Simulation summary

At the PBEsol level, Pb substituting for Sn (site 1 of 2) in MoPd12Sn3 (P4/mmm) (1 in 6) shows a mean density of states in a window of roughly ±0.4 eV centred on EF of 0.519 states/eV per atom, a DOS spin polarization near EF of 12.45 %, a total spin magnetic moment of the cell of 1.673 Bohr magnetons and a largest on-site spin moment of 0.648 Bohr magnetons.
At the HSE06 level, tetragonal AlCSc2Zr (P4/mmm, No. 123) shows a mean density of states in a window of roughly ±0.4 eV centred on EF of 0.321 states/eV per atom.